Calculated properties

| crystal | space group | method | result |
|---|---|---|---|
| C22H42N4NiO6 | P-1 | r2SCAN+rVV10 | electron effective mass mn* (density of states) 7.8 mₑ; effective density of states in the conduction band at 300 K 5.5e+20 cm⁻³; ΔE to next CB (same spin) 0.51 eV; ΔE from CBM to opposite-spin CBM 1.07 eV; mh* 27 mₑ; m*_DOS,h 7.9 mₑ |
| InMgRbBr6 | P-31c | r2SCAN+rVV10 | electron effective mass mn* (density of states) 0.79 mₑ; effective density of states in the conduction band at 300 K 1.8e+19 cm⁻³; energy separation to the next conduction band 0.06 eV; mh* 4.2 mₑ; m*_DOS,h 14 mₑ; hole effective density of states (Nv) at 300 K 1.4e+21 cm⁻³ |
| TaP4S4Cl5 | P-1 | r2SCAN+rVV10 | electron effective mass mn* (density of states) 12 mₑ; effective density of states in the conduction band at 300 K 1e+21 cm⁻³; energy separation to the next conduction band 0.00 eV; mh* 3.2 mₑ; m*_DOS,h 3.0 mₑ; hole effective density of states (Nv) at 300 K 1.3e+20 cm⁻³ |
| Pu2Fr2O7 | C2/m | r2SCAN | electron effective mass mn* (density of states) 9.8 mₑ; effective density of states in the conduction band at 300 K 7.7e+20 cm⁻³; ΔE to next CB (same spin) 0.18 eV; ΔE from CBM to opposite-spin CBM 0.60 eV; mh* 2.5 mₑ; m*_DOS,h 2.3 mₑ |
| Pd2Nd2O7 | Fd-3m | r2SCAN | electron effective mass mn* (density of states) 1.6 mₑ; effective density of states in the conduction band at 300 K 5.1e+19 cm⁻³; energy separation to the next conduction band 0.00 eV; mh* 1.9 mₑ; m*_DOS,h 5.9 mₑ; hole effective density of states (Nv) at 300 K 3.6e+20 cm⁻³ |
| Zr2Sr3O7 | I4/mmm | r2SCAN | electron effective mass mn* (density of states) 1.1 mₑ; effective density of states in the conduction band at 300 K 2.9e+19 cm⁻³; energy separation to the next conduction band 0.15 eV; mh* 1.9 mₑ; m*_DOS,h 3.0 mₑ; hole effective density of states (Nv) at 300 K 1.3e+20 cm⁻³ |
| AgLuTe2 | P-3m1 | r2SCAN+rVV10 | electron effective mass mn* (density of states) 2.4 mₑ; effective density of states in the conduction band at 300 K 9.1e+19 cm⁻³; energy separation to the next conduction band 1.16 eV; mh* 0.29 mₑ; m*_DOS,h 0.63 mₑ; hole effective density of states (Nv) at 300 K 1.2e+19 cm⁻³ |
| PaCa2Na3Se6 | C2/m | r2SCAN+rVV10 | electron effective mass mn* (density of states) 23 mₑ; effective density of states in the conduction band at 300 K 2.8e+21 cm⁻³; energy separation to the next conduction band 0.14 eV; mh* 2.2 mₑ; m*_DOS,h 5.9 mₑ; hole effective density of states (Nv) at 300 K 3.6e+20 cm⁻³ |